Simulation summary

We ran PET-OMat-S (machine-learned potential) on Zn substituting for Al in Al2ZrSr3O9 [P-3m1, no. 164] (1 out of 4) and found that its energy of substitution is 6.19 eV. We ran PET-OMat-S (machine-learned potential) on Pb substituting for Si in Cu2HfSi2 [I4/mmm, no. 139] (1 out of 10) and found that its energy of substitution is 2.79 eV. We ran PET-OMat-S (machine-learned potential) on S substituting for P in PuP [Fm-3m, no. 225] (1 out of 16) and found that its energy of substitution is -1.35 eV. We ran DFT-PBEsol on Te substituting for As in MgSiPAs [I212121, no. 24] (1 out of 10) and found that its energy of substitution is 1.00 eV. When Ca substituting for Mg (11-fold site) in Mg4Ag2Cu [R-3m] (1 in 16) is calculated with DFT-HSE06, the energy of substitution is 0.12 eV. When F substituting for O (3-fold site) in BiNa2SbO4 [C2, no. 5] (1 out of 16) is calculated with DFT-PBEsol, the energy of substitution is -0.55 eV. We ran DFT-r2SCAN on Ni substituting for Al (6-fold site) in Al7Ag2Y3 [C2/m, no. 12] (1 out of 21) and found that its energy of substitution is 0.03 eV. We ran DFT-PBEsol on Hg substituting for Au in Ga4AuSr2Ge3 [P-4m2, no. 115] (1 out of 4) and found that its energy of substitution is 0.54 eV. We ran rev-vdW-DF2 on Ga substituting for Ti in 1T-TiTe2 [P-3m1, no. 164] (1 out of 9) and found that its energy of substitution is 2.31 eV. We ran DFT-r2SCAN on Mg substituting for Zn in Y4CuZn2Ga [R-3m] (1 in 8) and found that its energy of substitution is 0.67 eV. When In substituting for Sn (site 1 of 2) in Sn3ZrSe8 [P2/m, no. 10] (1 out of 9) is calculated with HSE06+D3(BJ) (remark: doubtful: it includes the strain energy of another functional's geometry), the energy of substitution is 0.62 eV. When vanadium substituting for Mo (site 2 of 3) in ordered W0.25Mo0.75S0.5Se1.5 [Pmm2, no. 25] (1 out of 6) is calculated with r2SCAN+rVV10, the energy of substitution is -0.03 eV. When Ge substituting for Cd in stannite CdCu2SiTe4 (1 out of 4) is calculated with DFT-r2SCAN, the energy of substitution is 1.79 eV. We ran DFT-HSE06 on Sc substituting for Ag in CuAl2-type In2Ag (1 out of 8) and found that its energy of substitution is -0.35 eV. We ran SevenNet-0 (machine-learned potential) on Hg substituting for Zn (site 2 of 2) in Zn2CdTe3 [C2221, no. 20] (1 out of 8) and found that its energy of substitution is 0.64 eV. We ran mBEEF on Cd substituting for Sc in ordered Sc0.5In0.25Al0.25N [Cmmm, no. 65] (1 out of 8) (remark: doubtful: it includes the strain energy of another functional's geometry) and found that its energy of substitution is 6.87 eV.